DFT results

orthorhombic Au8Ag3Ga2 [Cmmm] was studied in DFT (PBEsol), where its minimum optical phonon frequency ω_min at the Γ point (imaginary modes negative) equals 39.30 cm-1.